Compound, Space group, Functional, Direct absorption edge (α = 1 μm⁻¹) [eV], Calculated optical absorption onset relative to E_g [eV], Direct absorption edge (α = 10 μm⁻¹) [eV], Direct absorption coefficient at 589 nm [per μm], "Ideal solar cell efficiency η (thickness L = 0.5 μm, direct absorption) [%]"
BeSO₄·4H₂O, I4̄c2, r2SCAN+rVV10 shifted to the HSE06 gap, 8.90, 1.48, 9.56, 0.00, 0.0